Computed values

Compound, Space group, Case, Method, Remark, Result
orthorhombic PtPdGeSi, Pmn21, -, DFT-PBEsol, -, unit-cell parameter a 3.578 angstrom; unit-cell edge length b 5.686 angstrom; c-axis lattice parameter 6.048 angstrom
tetragonal TiWAl6, P4/mmm, "Ti_W^{×}, calculated in a cell of 32 atoms", DFT-PBE, -, average outward relaxation of the first-neighbor shell around the defect -0.007 angstrom; largest host-atom relaxation distance 0.014 angstrom
tetragonal Sc2PdPtSb2, P-4m2, -, DFT-PBEsol, -, G_H 54.85 GPa; Young's modulus (Voigt–Reuss–Hill average) 142.4 GPa; ΔE_mix vs. F-43m ScPdSb and F-43m ScPtSb 1.755 meV/atom; Poisson's ratio (Voigt–Reuss–Hill average) 0.298; aggregate compressional wave velocity V_P 4.760 km s⁻¹; transverse elastic wave velocity in the polycrystal 2.552 km s⁻¹
rhombohedral In, R-3m, -, DFT-PBE, -, unit-cell parameter a 3.441 angstrom; c-axis lattice parameter 8.045 angstrom
BN, P-6m2, "neutral N interstitial, 48-atom cell, B-rich", PET-OMat-S (machine-learned potential), doubtful: it includes the strain energy of another functional's geometry, E_form 6.51 eV
tetragonal Li3PSe4, I-42m, -, TPSS, -, directional harmonic mean hole mass ⟨1/m_h*⟩⁻¹ 1.049 m₀
(11-20) rhombohedral MgZnO2 surface, R-3m, film thickness 7.6 Å, DFT-PBE, -, ionization potential 4.80 eV
(0 0 1) tetragonal Ti3CN2 surface, I4/mmm, film thickness 6.4 Å, DFT-PBEsol, -, mean nearest-neighbor separation 2.067 angstrom; z_max − z_min of the slab's atomic positions 4.342 angstrom; separation of the closest pair of atoms 2.016 angstrom
(0 0 1) anticotunnite Na2S surface, -, film thickness 12.5 Å, DFT-PBEsol, -, mean nearest-neighbor separation 2.714 angstrom; z_max − z_min of the slab's atomic positions 10.81 angstrom; separation of the closest pair of atoms 2.645 angstrom
trigonal Te, P3121, "(0001) surface, 8.0 Å film", DFT (LDA), doubtful, surface energy per unit area 0.81 J/m²
orthorhombic Mo3B, Cmcm, "O_B, 1/6 substitution", optB88-vdW, -, DOS within ~0.4 eV of E_F 0.683 states/eV per atom
tetragonal BaHCl, P4/nmm, "V_H^{×}, calculated in a cell of 24 atoms", HSE06@PBE, -, calculated widest DOS gap near the Fermi level E_F 3.283 eV; calculated E_LUMO − E_HOMO 0.806 eV; total magnetization of the cell 1 Bohr magnetons; largest on-site spin moment 0.029 Bohr magnetons
Ba4Nb2O9, P63/m, "La substituting for Ba (site 3 of 3), 1 in 8", DFT (LDA), doubtful: it includes the strain energy of another functional's geometry, substitution energy -0.60 eV
o-SiP, -, "nanosheet, layer count 2", PBEsol+D3, -, electron affinity χ 4.12 eV
In4AlSb5, R3m, -, PET-OMat-S (machine-learned potential), -, incompressibility 41 GPa
(1 0 0) D022-TiGa3 surface, -, film thickness 7.5 Å, DFT-PBEsol, -, mean nearest-neighbor separation 2.673 angstrom; z_max − z_min of the slab's atomic positions 5.826 angstrom; separation of the closest pair of atoms 2.639 angstrom